Computed values

| compound | system | functional | shortest Zn-Cu distance from the solute [Å] | Bader charge of the Zn solute [e] | Voronoi volume of the Zn solute [Å³] |
|---|---|---|---|---|---|
| Zn at the Σ27 (115)[1-10] symmetric tilt grain boundary in fcc Cu | most stable site, one solute atom per 1.00 nm² | DFT-r2SCAN | 2.54 | 0.27 | 12.8 |